According to DFT (PBEsol), LaBr2Cl (Cmcm) has a bulk modulus K of 14 GPa.